First-principles data

| compound | system | theory | remark | highest zone-center phonon [cm⁻¹] |
|---|---|---|---|---|
| full-Heusler NbFe₂Al | -1% biaxial strain in the (110) plane | DFT-r2SCAN | without LO-TO splitting | 362 |